Simulation summary

r²SCAN predicts that orthorhombic HfTi2Si (space group Cmcm) has a Hf 5d contribution to N(EF) in states per eV per Hf atom of 0.73, a Ti 3d contribution to N(EF) in states per eV per Ti atom of 1.15 and a Si 3p contribution to N(EF) in states per eV per Si atom of 0.13.
r²SCAN gives orthorhombic Fe5CuAl6 (space group Cmmm) a Fe 3d contribution to N(EF) in states per eV per Fe atom of 0.48, a Cu 3d contribution to N(EF) in states per eV per Cu atom of 0.041 and an Al 3p contribution to N(EF) in states per eV per Al atom of 0.095.
r²SCAN gives tetragonal LaNiAl6 (space group P4/mmm) a La 5d contribution to N(EF) in states per eV per La atom of 0.29, a La 4f contribution to N(EF) in states per eV per La atom of 0.11, a Ni 3d contribution to N(EF) in states per eV per Ni atom of 0.10 and an Al 3p contribution to N(EF) in states per eV per Al atom of 0.16.
r²SCAN gives orthorhombic ordered ScGa0.75Al0.25 (space group Pmm2) a Sc 3d contribution to N(EF) in states per eV per Sc atom of 1.02, a Ga 4s contribution to N(EF) in states per eV per Ga atom of 0.012, a Ga 4p contribution to N(EF) in states per eV per Ga atom of 0.30 and an Al 3p contribution to N(EF) in states per eV per Al atom of 0.33.